| Compound | Symmetry | System | Functional | Remark | Result |
|---|---|---|---|---|---|
| monoclinic ZrSnSSe3 | Cm | free-standing 2D crystal, 2-layer-thick film | PBE+D3(BJ) | - | calculated energy band gap 0.63 eV |
| cubic CoNi3Si8 | Pm-3m | neutral Ni self-interstitial, 24-atom simulation cell | PBEsol | - | largest displacement magnitude among host-lattice atoms 0.060 angstrom |
| monoclinic NaLiNb2N4 | P2/m | - | MACE-MPA-0 (machine-learned potential) | - | formation energy referenced to the R-3m phases of NaNbN2 and LiNbN2 21.82 meV per atom |
| hexagonal CrMoN2 | P6_3/mmc | - | PBE | doubtful | calculated energy band gap 0.00 eV |
| 4H-GaSe | - | free-standing 2D crystal, 1 ML | SevenNet-0+D3(BJ) (machine-learned potential) | - | ΔHf -0.52 eV/atom |
| cubic V6AlSb | Pm-3 | neutral vanadium on the Sb site, 32-atom simulation cell | PBEsol | - | density of states within about 0.4 eV of the Fermi energy 1.271 states/eV per atom |
| monoclinic Mg4Zn4Te5Se3 | Pm | - | GLLB-SC | - | calculated energy band gap 2.16 eV |
| cubic TlAs | F-43m | - | PBE | - | calculated energy band gap 0.00 eV |
| hcp Ag | - | (0001) facet, d_slab = 18.8 Å | LDA | - | density of states within about 0.2 eV of the Fermi energy 0.286 states/eV per atom |
| Fe2GeSi | P-6m2 | - | LDA | - | density of states within about 0.4 eV of the Fermi energy 0.806 states/eV per atom; spin polarization P close to the Fermi level -54.77 %; largest atomic spin magnetic moment 1.301 μ_B |
| rhombohedral Sb2SSeTe | R3m | free-standing 2D crystal, 2-layer-thick film | PBE+D3 | doubtful | E_vac − E_CBM 4.49 eV |
| orthorhombic HfTaNb2C4 | Cmmm | O substituting for C (next to 2 Hf, 2 Nb and 2 Ta), 6.25% O substitution | LAK | - | density of states within about 0.4 eV of the Fermi energy 0.269 states/eV per atom |